Computed values

DFT-PBEsol gives Co at the (112̄1)[11̄00] symmetric tilt grain boundary in hcp Ru (segregant areal density 1.19 nm^-2) (remark: the same calculation in r2SCAN missed its lab check) a min. E_seg, E(most stable segregation site) − E(most stable site in bulk Ru) of -0.24 eV.